YScSb2O8 (I-4m2) / HLE16 / mean electron effective mass: 0.62 electron masses
Sr3Bi2Se6 (R-3m) / rVV10 / elastic constant C13: 28.18 GPa / elastic constant C33: 56.19 GPa / elastic constant C44: 30.26 GPa / Poisson's ratio (Hill average): 0.254
bcc V, starting from the R-3m structure / GAM / density of states within about 0.2 eV of the Fermi level: 1.831 states/eV per atom / mean Fermi velocity: 3.733 10⁵ m/s / energy relative to the bcc structure: 0.24 meV/atom
BaCa2S3 (Immm) / DFT-PBEsol / transverse speed of sound in a polycrystal: 3.101 km/s / elastic Debye temperature: 347.8 K
MgZnCdSeTe2 (C2) / rev-vdW-DF2 / volume: 30 Å³ per atom
CsRbAu2Te2Se4 (C2), -0.5% uniaxial strain along [100] / DFT (r2SCAN) (remark: without LO-TO splitting) / highest zone-center phonon frequency: 232 cm⁻¹
ordered CdPbSe0.5S1.5 (C2) / DFT-PBEsol (remark: without LO-TO splitting) / highest zone-center phonon frequency: 243 cm⁻¹
ordered Na0.5Li1.5BF5 (C2/m), (001) biaxial strain, ε = -0.5% / PET-OMat-S (machine-learned potential) / volume: 11 Å³ per atom
Ca2C4N4Se3S (P1) / DFT (r2SCAN) (remark: doubtful) / hole mass (harmonic mean over directions): 1.488 m_e
ScTa3Zr2 (P-62m), lattice fixed to that of ScHf3Zr2 / r2SCAN-L / calculated band gap: 0.0 eV
HfZrCTe (P-6m2) / hybrid DFT (HSE06) / volume: 18 Å³ per atom
VTl2F4 (I4/mmm), (001) biaxial strain, ε = +0.8% / DFT (r2SCAN) / strain normal to the (001) plane: -0.752 %